DFT results

amorphous Ga-Zn oxide (Ga:Zn = 1:5), H atom (neighbours Zn at 1.59 Å (which has 3 O), Zn at 1.72 Å (3 O); nearest O at 2.45 and 2.66 Å) at interstitial H (charge 0; as H on metal; nearest metals Zn at 1.6 Å, Zn at 1.7 Å, Zn at 2.6 Å, Zn at 2.7 Å and Ga at 3.3 Å); LAK on r2SCAN geometries (remark: a learned potential made the glass; the structure isn't a minimum in HSE06; this form is never the stable one in HSE06); s-orbital spin population in the atom's PAW sphere: 0.080 electrons
cubic diamond (carbon), substitutional magnesium; DFT-r2SCAN (remark: this charge state isn't settled); shortest Mg–C bond length, q = +1: 1.85 Å; off-center distance of the Mg dopant, charge state +1: 0.02 Å
amorphous InGaZnO4 of low density (4.75 g/cm³), O atom (bonded to 1 In and 2 Zn; 3.38 Å from the defect) at interstitial H (charge -1; as a hydroxyl; nearest metals Zn at 2.4 Å, In at 2.7 Å, Ga at 3.0 Å, Zn at 3.4 Å and Zn at 4.0 Å); HSE06 on r2SCAN geometries (remark: such values missed their lab check; a learned potential made the glass; metals trap two of the electrons, and in HSE06 such forms are almost never as stable as charge +1; includes a lasting rearrangement of the glass); ¹⁷O quadrupole coupling C_Q (eQV_zz/h): 5.20 MHz
antipolar orthorhombic Pbca Hf0.5Zr0.5O2 with a cerium cation fraction of 6.25%, clamped to the polar phase's (001) plane at -2% biaxial strain, in its own lowest orientation, one quasi-random Hf15Zr15Ce2O64 cell; DFT-PBEsol (remark: not checked against measurements); minimum pseudocubic lattice parameter: 4.960 Å; second-longest pseudocubic lattice parameter: 5.155 Å; longest pseudocubic lattice parameter: 5.258 Å
CHCHC* → CHC* + CH* step on the Al-terminated (110) facet of γ-TiAl; r2SCAN+rVV10//rev-vdW-DF2 (remark: not checked against measurements; the slab's lower magnetic state isn't used); energy change of the surface reaction, each species adsorbed on its own: -0.55 eV
amorphous Si3N4 with 4.3 NH2 and 4.3 NH per 100 Å² of surface, reaction Ru(PhEt)(Et-chd) → Ru(PhEt)* + Et-chd (Ru(PhEt)(Et-chd) = (1-ethyl-1,4-cyclohexadiene)(ethylbenzene)ruthenium) at a full inhibitor layer of butanal (bound by butanal → C4H8O*; 0.9 per nm²), 1.16 nm² cell; HSE06-D3(BJ)//r2SCAN+rVV10 (remark: not checked against measurements; its edge-sharing tetrahedra may be unusually reactive; one patch of a glass that a learned potential made; the slab has a lower form); overall energy change of reaction from isolated reactants to isolated products: 1.72 eV
electron-attachment-induced cleavage of vapor-phase TiOF2 into neutral TiOF and the atomic fluorine anion; B2GP-PLYP-D3(BJ)//ωB97X-D3(BJ) (remark: not checked against measurements); 0 K thermochemical threshold energy: 3.09 eV
4H-carborundum (space group P6_3mc, no. 186), tungsten substituting for silicon, 4H polytype, charge -1, spin 3/2, on the hexagonal site of Si, about C3v symmetry, nucleus: W with 4 C at 2.03 to 2.09 Å, part of the defect and with the most spin; DFT-HSE06 (remark: transition-metal guests' couplings missed their lab check; much of the isotropic part may be the PAW potential's error; the PAW potential made test molecules' isotropic parts too large; the orbital term is left out, and may be large; the isotropic part lacks core polarization; in a test radical the isotropic part was over 25% off the all-electron value); ¹⁸³W isotropic hyperfine coupling constant: -61.1 MHz